Calculated properties

Q: What does LDA on rescaled PBEsol geometries give for the (375) surface of TiN (Fm-3m) (unreconstructed, vicinal to N-ended (111), second lowest-energy edge termination in PBEsol at midway chemical potentials, whose least coordinated atom is N with 2 neighbours, stoichiometric) (remark: not checked against measurements; may include a rearrangement that the flat terrace's cell can't make)?
A: The surface energy per unit area (chemical potentials midway between the pure elements' limits) is 4.41 J/m².

Task: estimate the rev-vdW-DF2 result for SiCl3I* → SiCl2I* + Cl* on the Si-terminated tetragonal MoSi2(112) surface.
Answer: r(Si···Cl) of the scissile bond in the transition structure 2.30 Å, ν‡ (magnitude of the imaginary frequency, fixed slab) 90 cm^-1, net charge on the adsorbate at the saddle point (Bader partitioning) -0.49 e and ZPE correction to Ea,fwd -0.05 eV

Task: estimate the DD-PBE0 result for an O vacancy in amorphous In-Ga-Zn oxide (In:Ga:Zn = 3:1:1) (Fermi level at the conduction band minimum, against ½O2) (remark: a learned potential made the glass; not checked against measurements).
Answer: sample-to-sample standard deviation of the lowest-energy-site formation energy, charge state +2 0.37 eV and sample-to-sample standard deviation of the lowest-energy-site formation energy, charge state 0 0.14 eV

Task: estimate the r²SCAN+rVV10 result for a substrate-free Hf0.5Zr0.5O2 film 6 cation layers thick, cut parallel to the (001) plane of the monoclinic P21/c crystal (Hf and Zr occupying alternate planes, -1.5% equibiaxial strain, adsorbate-free) (remark: this method missed its lab check).
Answer: interlayer relaxation between cation layers 1 and 2 relative to the bulk (numbered from the surface with the higher vacuum level) 1.5 %, interlayer relaxation between cation layers 2 and 3 relative to the bulk (numbered from the surface with the higher vacuum level) 1.1 %, interlayer relaxation between cation layers 3 and 4 relative to the bulk (numbered from the surface with the higher vacuum level) 1.0 %, interlayer relaxation between cation layers 4 and 5 relative to the bulk (numbered from the surface with the higher vacuum level) 1.1 % and interlayer relaxation between cation layers 5 and 6 relative to the bulk (numbered from the surface with the higher vacuum level) 1.3 %

Task: estimate the PBEsol on HSE06 geometries result for substitutional Ni in Si (elemental silicon) (charge +1, spin 1/2, about C3v symmetry, nucleus: Ni with 4 Si at 2.28 to 2.29 Å, part of the defect and with the most spin) (remark: not checked against measurements; sensitive to the k-mesh; rough, as it's sensitive to the k-mesh).
Answer: nickel-61 quadrupolar coupling constant CQ -25.5 MHz

Q: What does LAK on r²SCAN geometries give for a Zn atom (bonded to 4 O; 3.96 Å from the defect) at an O vacancy holding one H (charge -1; as H on metal; the missing O was bonded to 4 In; nearest metals In at 1.9 Å, In at 2.4 Å, In at 2.7 Å, In at 2.9 Å and In at 3.5 Å) in a-InGaZnO (In:Ga:Zn = 2:1:1) (remark: such values missed their lab check; a learned potential made the glass; it may ionize in a larger cell; metals trap two of the electrons, and in HSE06 such forms are almost never as stable as charge +1)?
A: The ⁶⁷Zn NMR quadrupolar coupling parameter C_Q is 17.9 MHz.

Q: What does RPBE//rev-vdW-DF2 give for Al(CH3)3I adsorbed on Cu(111) (remark: the same calculation in rev-vdW-DF2 missed its lab check; an adsorbate has partly split)?
A: The E_form using solid Al and CH4, HI and H2 gases as references is 1.16 eV.

Task: estimate the r²SCAN+rVV10 result for a C atom (bonded to 3 H and C) of intact adsorbed SiMe3(OEt) on amorphous HfO2 surface at a coverage of 6.7 OH per nm² (adsorption density 0.84 nm⁻²) (remark: one small patch, and a learned potential made the glass).
Answer: length of the C–H bond 1.09 Å, C-C bond distance 1.51 Å and height above the topmost non-hydrogen atom of the adsorbate-free surface -0.7 Å

Q: What does HSE06 on r²SCAN geometries give for a Zn atom (neighbours O at 1.87 and 1.95 Å; H at 1.96 Å; nearest metal Ga at 2.54 Å; 1.85 Å from the defect) at an O vacancy holding one H (charge 0; as H on metal; the missing O was bonded to 1 Ga and 2 Zn; nearest metals Zn at 1.9 Å, Ga at 1.9 Å, Zn at 2.2 Å, Ga at 2.8 Å and Zn at 2.9 Å) in InGaZnO4 in the amorphous state (remark: not checked against measurements; a learned potential made the glass; the structure isn't a minimum in HSE06; the isotropic part lacks core polarization; this form is never the stable one in HSE06)?
A: The isotropic ⁶⁷Zn hyperfine coupling constant is 321 MHz, the smallest-magnitude principal component of the zinc-67 hyperfine interaction is 306 MHz, the principal value of A(⁶⁷Zn) with the second-largest magnitude is 310 MHz and the principal value of A(⁶⁷Zn) with the largest magnitude is 348 MHz.

Task: estimate the r²SCAN+rVV10//rev-vdW-DF2 result for the reaction CH3OH* + F* → CH3O* + HF* on Ru(0001) (remark: not checked against measurements).
Answer: ΔEr (each adsorbed species calculated separately) 0.18 eV

Task: estimate the binary-encounter-Bethe (BEB) theory on Hartree-Fock orbitals with an ωB97M-V threshold result for gaseous IrHCl2 (name: dichlorohydridoiridium) (remark: not checked against measurements; Hartree-Fock's electronic state may differ from DFT's).
Answer: total EI cross section (70 eV) 11.3 Å², total EI cross section (100 eV) 11.0 Å², total EI cross section (200 eV) 8.78 Å², total EI cross section (500 eV) 5.18 Å² and total EI cross section (1000 eV) 3.15 Å²

Task: estimate the rev-vdW-DF2 on r²SCAN+rVV10 geometries result for the reaction Al-N + NH3 → Al-NH2 + H-N of one molecule with one Al-N bond in amorphous AlN (at one 1.86 Å bond picked for a low transition state, with the attacked Al bonded to 4 N, and the leaving N to 4 Al at angles of 86°, 107° and 162° to the bond) (remark: not checked against measurements; a learned potential made the glass; other bonds change too; the search is unsure in glasses with a metal).
Answer: insertion energy of the intact molecule from the gas phase to a site beside the bond in the empty glass 0.04 eV

Q: What does r²SCAN with a full core hole give for an O atom (neighbours Ga at 1.86 Å (which has 4 O), Ga at 1.90 Å (4 O), In at 2.18 Å (5 O); 2.46 Å from the defect) at an O vacancy (charge 0; the missing O was bonded to 3 In; nearest metals In at 1.6 Å, In at 2.0 Å, In at 2.2 Å, Ga at 3.0 Å and Zn at 3.2 Å) in a-InGaZnO (In:Ga:Zn = 4:2:3) (1 eV broadening, energies calibrated against the measured ZnO peak) (remark: such values missed their lab check; a learned potential made the glass)?
A: The photon energy at which the O K-edge absorption cross section first reaches 0.25 Mb is 532.35 eV, the centroid energy of the O K-edge absorption spectrum between 528 and 548 eV is 538.67 eV, the energy position of peak 1 of 2 in the O K-edge X-ray absorption near-edge structure is 536.2 eV and the O K-edge XAS peak position (peak 2 of 2) is 538.0 eV.

Task: estimate the binary-encounter-Bethe (BEB) theory on Hartree-Fock orbitals with an ωB97M-V threshold result for gaseous YI (name: yttrium monoiodide) (remark: not checked against measurements; Hartree-Fock's electronic state may differ from DFT's).
Answer: electron collisional ionisation rate coefficient in a Maxwellian plasma with kT_e = 2 eV 2.8e-15 m³/s, electron collisional ionisation rate coefficient in a Maxwellian plasma with kT_e = 3 eV 1.2e-14 m³/s, electron collisional ionisation rate coefficient in a Maxwellian plasma with kT_e = 5 eV 4.4e-14 m³/s and electron collisional ionisation rate coefficient in a Maxwellian plasma with kT_e = 10 eV 1.4e-13 m³/s

Task: estimate the rev-vdW-DF2 result for the band of the Si-H stretch of SiH bonded to two Ge and Si (one mode per cell) at the reacting site after the step GeH4(g) → GeH3* + H* (at the two atoms of one dimer (bare Si and bare Si)) on clean Si0.25Ge0.75(001)-2×1 (2.5 nm² cell) (remark: not checked against measurements; the product may have lower forms).
Answer: IR intensity per cell with the field normal to the surface 17 km/mol

Task: estimate the DFT (LDA) result for tetragonal (P42/nmc) Hf0.5Zr0.5O2 co-doped with 3.12 at.% Lu and 3.12 at.% Ta (cation basis) (zero pressure, one Hf15Zr15LuTaO64 SQS) (remark: not checked against measurements).
Answer: shortest lattice parameter of the pseudocubic cell 5.018 Å, median of the three pseudocubic lattice parameters 5.021 Å and longest edge of the pseudocubic cell 5.110 Å